First-principles data

HSE03 predicts that the Be$_2$SeTe (110) surface [I-42d, #122] (9.5 Å film) has an ionization potential (IP) of 6.0 eV.
PBEsol gives the La$_2$N$_3$OTa (100) surface [Immm, #71] (5.9 Å film) an ionization potential (IP) of 2.8 eV.
LDA predicts that the Cs$_2$S$_4$Sn$_2$Sr (100) surface [C2/m, #12] (7.9 Å film) has an ionization potential (IP) of 4.8 eV.
TASK predicts that the (110) surface of AgSnSb [F-43m] (11.9 Å film) has an ionization potential (IP) of 4.1 eV.
MS0 gives tetragonal Ag₂KPSe₄(100) [I-42m] (13.7 Å thick film) an ionization potential (IP) of 4.7 eV.
HISS+SOC predicts that the (100) surface of AlSb [P42/mnm] (15.0 Å film) has an ionization potential (IP) of 5.5 eV. Experimentally, AlSb (phase not stated) has an ionisation energy of 5.22 eV (photothreshold).
rev-vdW-DF2 gives a two-dimensional structure of 2H-Te$_2$W (1 layer) an ionization potential (IP) of 4.9 eV.
LDA gives the (100) surface of MgSO4 [I-4] (13.1 Å film) an ionization potential (IP) of 8.4 eV.